{"compound": "InAu2Sb", "space_group": "P4/mmm", "method": "GGA-PBEsol", "mean atomic volume [Å³/atom]": 22}
{"compound": "stibnite Sb2S3", "space_group": "Pnma", "system": "+2.25% shear strain between [001] and [010]", "experiment": "unstrained Sb2S3 (Pnma): smallest direct gap = 1.72 eV (single crystal, optical absorption)", "method": "HSE06+D3", "calculated minimum direct band gap [eV]": 2.002, "elastic strain energy [meV per atom]": 1.170, "shearing stress (τ) [GPa]": 0.682}